Calculated properties

clean GaN(11-20), neutral Y atom on Ga's site, 1.14 nm² cell by RPBE//r2SCAN+rVV10 (remark: r2SCAN+rVV10 missed its lab check) → energy change on moving the solute from the fifth atomic layer to the top atomic layer (negative if favourable) -1.68 eV, segregation energy, atomic layer 5 → atomic layer 2 (negative values favor segregation) -0.25 eV, seg. energy (5th → 3rd atomic plane, negative if the 3rd is preferred) -0.14 eV, segregation energy to the fourth atomic layer, referenced to the fifth layer (negative if favorable) 0.03 eV